First-principles data

Within r2SCAN meta-GGA, a beryllium-for-hafnium substitution in baddeleyite-type HfO₂ (remark: this charge state isn't settled) is found to have a Be dopant offset from the lattice site at q = +2 of 1.09 Å.